Simulation summary

HSE06 predicts that an As-for-O substitution in m-zirconium dioxide (charge 0, spin 1/2, on the O site with 3 Zr at a mean 2.09 Å, about C1 symmetry, nucleus: Zr with 6 O at 2.07 to 2.29 Å and 1 As at 2.53 Å, 2.53 Å from the atom with the most spin) (remark: this charge is never the stable one) has a f-projected spin magnetization within the atom's PAW sphere of 0.001 electrons.